Calculated properties

With r2SCAN+rVV10//rev-vdW-DF2, we obtain for AlF overlayer on Mo(110) (1.12 nm² cell) (remark: not checked against measurements; lies above a mixture of thinner and denser layers in rev-vdW-DF2) a mean adsorption energy per adsorbate at 3.6 per nm² (negative values mean binding) of -3.49 eV, a mean adsorption energy per adsorbate at 5.3 per nm² (negative values mean binding) of -3.47 eV, a mean adsorption energy per adsorbate at 8.9 per nm² (negative values mean binding) of -3.54 eV, a mean adsorption energy per adsorbate at 11.6 per nm² (negative values mean binding) of -3.49 eV and a mean adsorption energy per adsorbate at 12.5 per nm² (negative values mean binding) of -3.46 eV.
Calculations on CH₂CHCHCH₂ overlayer on Ru(101̄1) (0.93 nm² cell) with optB88-vdW//rev-vdW-DF2 yield a mean adsorption energy per adsorbate at 1.1 per nm² (negative values mean binding) of -2.52 eV, a mean adsorption energy per adsorbate at 2.2 per nm² (negative values mean binding) of -2.42 eV, a mean adsorption energy per adsorbate at 3.2 per nm² (negative values mean binding) of -2.28 eV and a mean adsorption energy per adsorbate at 4.3 per nm² (negative values mean binding) of -1.67 eV.